When N on Si's site with added H near the interface of nitrided SiO2 on Si(001) (2.6 Å on the silicon side of interface no. 1) is calculated with DFT-HSE06 (remark: one site in one model), the net spin magnetic moment in charge state -2 is 0.00 μB.
When the reaction Hf(N(CH3)2)4(NH2)* → Hf(N(CH3)2)3(NH2)* + N(CH3)2* on Hf/N-terminated HfN(100) is calculated with optB88-vdW//rev-vdW-DF2 (remark: this method puts whole depositions too far uphill), the energy of reaction with all species adsorbed separately is -0.41 eV.
When Si–N bond cleavage by F⁻ in the silicon nitride cluster model Si(NH2)3-NH2 in aqueous solution (microsolvated with 1 extra H2O, 1 mol·L⁻¹ etchant, associative (via adduct)) is calculated with LC-ωPBE-D3(BJ)/SMD//B3LYP-D4 (remark: this method missed its lab check; with so few waters the separated reactants lie too high, so the etchant seems too reactive), the Gibbs free energy change from the separated reactants to the product complex at 25 °C is -6.4 kJ/mol.
We ran LC-ωPBE on a Si dangling bond backed by C_2O in the interface region of SiO2 on the 3C-SiC(001) substrate (0.8 Å into the 3C-SiC from interface 1, total charge 0, reaction: Si• + H2 → Si-H + H) (remark: one path at one site in one model; may include a change elsewhere in the stack; the reactants have a lower arrangement; the same calculation in HSE06 missed its lab check) and found that its EIS − E(DB⁰) − E(H2, gas) is 0.88 eV.